DFT results

compound  case  theory  remark  O 1s binding energy shift without final-state effects, relative to the O average in the defect-free film [eV]  initial-state O 1s core-level shift (CLS) from the same atom's binding energy in the pristine structure [eV]
amorphous In-Ga oxide (In:Ga = 1:5)  O atom (bonded to 3 Ga; 2.72 Å from the defect) at an O vacancy with one H 2.9 Å away (charge -1; as H on metal; the missing O was bonded to 4 Ga; the metals nearest to the vacant site are Ga at 1.4 Å, Ga at 1.5 Å, Ga at 2.4 Å, Ga at 3.5 Å and Ga at 3.8 Å)  r2SCAN  not checked against measurements; a learned potential made the glass; metals trap two of the electrons, and in HSE06 such forms are almost never as stable as charge +1; without the cell's charged background, about 0.2 eV higher per unit of positive charge; with the core hole its sign may differ  0.29  0.38
amorphous In-Ga-O with In:Ga = 1:2  O atom (bonded to 2 In and 1 Ga; to 1 In and 2 Ga without the defect; 1.54 Å from the defect) at an O vacancy holding two H (charge +2; as one H on metal and a hydroxyl; the missing O was bonded to 2 In and 1 Ga; nearest metals Ga at 1.9 Å, In at 2.3 Å, In at 2.4 Å, In at 3.4 Å and Ga at 3.5 Å)  r2SCAN  not checked against measurements; a learned potential made the glass; includes a lasting rearrangement of the glass; without the cell's charged background, about 0.2 eV higher per unit of positive charge; with the core hole its sign may differ  0.26  0.93
amorphous phase of In-Ga-Zn-O with 10:1:1 cation stoichiometry  O atom (bonded to 3 In and 1 Zn; 2.57 Å from the defect) at interstitial H (charge -1; as H on metal; nearest metals In at 1.9 Å, In at 2.0 Å, Zn at 2.5 Å, In at 3.0 Å and In at 3.6 Å)  r2SCAN  not checked against measurements; a learned potential made the glass; usually not the lowest form at this charge; without the cell's charged background, about 0.2 eV higher per unit of positive charge; with the core hole its sign may differ  -0.20  -0.25
amorphous Ga-Zn-O with Ga:Zn = 5:1  O atom (bonded to 4 Ga; 2.66 Å from the defect) at interstitial H (charge -1; as H on metal; nearest metals Ga at 1.7 Å, Ga at 1.9 Å, Ga at 2.7 Å, Ga at 3.3 Å and Ga at 3.4 Å)  r2SCAN  not checked against measurements; a learned potential made the glass; usually not the lowest form at this charge; without the cell's charged background, about 0.2 eV higher per unit of positive charge; with the core hole its sign may differ  -0.23  -0.10
amorphous phase of In-Ga-Zn-O with 2:1:3 cation stoichiometry  O atom (bonded to 3 In and 1 Zn; 3.59 Å from the defect) at interstitial H (charge -1; as a hydroxyl; nearest metals Zn at 2.5 Å, In at 2.7 Å, Zn at 2.7 Å, Zn at 2.8 Å and In at 3.1 Å)  r2SCAN  not checked against measurements; a learned potential made the glass; metals trap two of the electrons, and in HSE06 such forms are almost never as stable as charge +1; includes a lasting rearrangement of the glass; without the cell's charged background, about 0.2 eV higher per unit of positive charge; with the core hole its sign may differ  -0.44  0.02
amorphous In-Ga-Zn oxide (In:Ga:Zn = 1:2:1)  O atom (bonded to 2 Ga and 1 Zn; 3.28 Å from the defect) at an O vacancy holding one H (charge +1; as H on metal; the missing O was bonded to 2 Ga and 1 Zn; nearest metals Ga at 1.6 Å, Zn at 2.6 Å, Ga at 2.7 Å, Ga at 2.9 Å and Ga at 3.1 Å)  r2SCAN  not checked against measurements; a learned potential made the glass; without the cell's charged background, about 0.2 eV higher per unit of positive charge; with the core hole its sign may differ  0.40  0.14
melt-quenched amorphous InGaZnO₄ (quench rate 3 K/ps)  O atom (bonded to 4 In; 2.65 Å from the defect) at an O vacancy with one H 3.6 Å away (charge -1; as H on metal; the missing O was bonded to 2 In and 1 Zn; the metals nearest to the vacant site are Zn at 1.4 Å, Ga at 1.5 Å, In at 2.4 Å, Zn at 2.9 Å and Zn at 3.5 Å)  r2SCAN  not checked against measurements; a learned potential made the glass; metals trap two of the electrons, and in HSE06 such forms are almost never as stable as charge +1; without the cell's charged background, about 0.2 eV higher per unit of positive charge; with the core hole its sign may differ  -0.05  -0.07
amorphous In-Zn-O with In:Zn = 1:5  O atom (bonded to 4 Zn; 3.78 Å from the defect) at interstitial H (charge +1; as a hydroxyl; nearest metals Zn at 2.3 Å, Zn at 2.4 Å, In at 2.5 Å, In at 2.7 Å and Zn at 2.9 Å)  r2SCAN  not checked against measurements; a learned potential made the glass; without the cell's charged background, about 0.2 eV higher per unit of positive charge; with the core hole its sign may differ  0.35  0.03
amorphous phase of In-Ga-Zn-O with 1:4:1 cation stoichiometry  O atom (bonded to 2 In and 2 Ga; 2.81 Å from the defect) at an O vacancy holding one H (charge -1; as H on metal; the missing O was bonded to 1 In, 2 Ga and 1 Zn; nearest metals Zn at 2.1 Å, In at 2.2 Å, Ga at 2.2 Å, Ga at 2.8 Å and Zn at 3.1 Å)  r2SCAN  not checked against measurements; a learned potential made the glass; it may ionize in a larger cell; metals trap two of the electrons, and in HSE06 such forms are almost never as stable as charge +1; without the cell's charged background, about 0.2 eV higher per unit of positive charge; with the core hole its sign may differ  -0.38  -0.23
amorphous phase of In-Ga-Zn-O with 2:3:1 cation stoichiometry  O atom (bonded to 1 In and 2 Ga; 3.92 Å from the defect) at an O vacancy with one H 2.9 Å away (charge -1; as H on metal; the missing O was bonded to 2 In and 2 Ga; the metals nearest to the vacant site are Zn at 0.9 Å, In at 2.2 Å, In at 2.4 Å, Ga at 2.6 Å and Zn at 3.4 Å)  r2SCAN  not checked against measurements; a learned potential made the glass; metals trap two of the electrons, and in HSE06 such forms are almost never as stable as charge +1; without the cell's charged background, about 0.2 eV higher per unit of positive charge; with the core hole its sign may differ  0.37  0.38
amorphous In-Ga-Zn oxide (In:Ga:Zn = 1:3:6)  O atom (bonded to 1 Ga and 2 Zn; 3.28 Å from the defect) at interstitial H (charge -1; as H on metal; nearest metals Zn at 1.7 Å, Ga at 1.9 Å, Zn at 2.1 Å, Ga at 2.4 Å and Zn at 2.9 Å)  r2SCAN  not checked against measurements; a learned potential made the glass; usually not the lowest form at this charge; without the cell's charged background, about 0.2 eV higher per unit of positive charge; with the core hole its sign may differ  -0.45  0.04
amorphous phase of In-Ga-Zn-O with 1:1:4 cation stoichiometry  O atom (bonded to 1 Ga and 3 Zn; 2.43 Å from the defect) at an O vacancy with one H 4.2 Å away (charge -1; as H on metal; the missing O was bonded to 1 In and 3 Zn; the metals nearest to the vacant site are Ga at 1.5 Å, In at 1.8 Å, Zn at 2.5 Å, Zn at 2.6 Å and Zn at 3.3 Å)  r2SCAN  not checked against measurements; a learned potential made the glass; metals trap two of the electrons, and in HSE06 such forms are almost never as stable as charge +1; without the cell's charged background, about 0.2 eV higher per unit of positive charge; with the core hole its sign may differ  0.50  0.07
amorphous phase of In-Ga-Zn-O with 3:1:1 cation stoichiometry  O atom (bonded to 1 In and 2 Zn; 2.95 Å from the defect) at an O vacancy with one H 2.7 Å away (charge -1; as H on metal; the missing O was bonded to 2 In and 1 Ga; the metals nearest to the vacant site are In at 1.5 Å, Ga at 1.7 Å, In at 2.9 Å, Zn at 3.2 Å and In at 3.3 Å)  r2SCAN  not checked against measurements; a learned potential made the glass; metals trap two of the electrons, and in HSE06 such forms are almost never as stable as charge +1; includes a lasting rearrangement of the glass; without the cell's charged background, about 0.2 eV higher per unit of positive charge; with the core hole its sign may differ  -0.56  0.04
amorphous Ga-Zn-O with Ga:Zn = 1:5  O atom (bonded to 4 Zn; 3.55 Å from the defect) at interstitial H (charge +1; as a hydroxyl; nearest metals Zn at 2.5 Å, Ga at 2.5 Å, Zn at 2.5 Å, Zn at 2.6 Å and Zn at 2.7 Å)  r2SCAN  not checked against measurements; a learned potential made the glass; without the cell's charged background, about 0.2 eV higher per unit of positive charge; with the core hole its sign may differ  -0.08  0.12
amorphous In-Zn oxide (In:Zn = 1:1)  O atom (bonded to 4 In; to 3 In without the defect; 2.56 Å from the defect) at an O vacancy with one H 3.4 Å away (charge -1; as H on metal; the missing O was bonded to 3 In and 1 Zn; the metals nearest to the vacant site are Zn at 1.6 Å, In at 1.9 Å, In at 1.9 Å, In at 2.8 Å and In at 3.4 Å)  r2SCAN  not checked against measurements; a learned potential made the glass; it may ionize in a larger cell; metals trap two of the electrons, and in HSE06 such forms are almost never as stable as charge +1; without the cell's charged background, about 0.2 eV higher per unit of positive charge; with the core hole its sign may differ  0.27  0.51
amorphous In-Ga oxide (In:Ga = 2:1)  O atom (bonded to 2 In and 1 Ga; to 3 In and 1 Ga without the defect; 3.02 Å from the defect) at an O vacancy holding one H (charge -1; as H on metal; the missing O was bonded to 2 In and 1 Ga; nearest metals In at 1.6 Å, Ga at 1.8 Å, In at 2.2 Å, In at 3.5 Å and In at 3.5 Å)  r2SCAN  not checked against measurements; a learned potential made the glass; it may ionize in a larger cell; metals trap two of the electrons, and in HSE06 such forms are almost never as stable as charge +1; without the cell's charged background, about 0.2 eV higher per unit of positive charge; with the core hole its sign may differ  0.23  -0.34